Simulation summary

| compound | case | functional | remark | core-level N 1s binding energy (from the vacuum level of the adsorbate-free surface, calibrated to one measured line) [eV] | core-level N 1s binding-energy shift (relative to the substrate's own line) [eV] |
|---|---|---|---|---|---|
| β-Si3N4(0001) with 6.0 NH2 and 6.0 NH per nm² | N atom (in a molecule with no bond to the surface; bonded to 2 C and W; one of 2 alike) of intact adsorbed W(NtBu)2(NMe2)2, coverage 0.67 per nm² | HSE06 ΔSCF on r2SCAN+rVV10 geometries | its lab check passed, but had no case like this | 402.64 | 2.21 |